MACE-MPA-0 (machine-learned potential) gives Zr substituting for Tl in PbTl2OsO6 in R-3 (1 in 6) a substitution energy of -6.93 eV.
DFT-PBEsol gives a vanadium-for-Ti substitution in TiPdGe in P31m (1 in every 9 substituted) a substitution energy of 1.23 eV.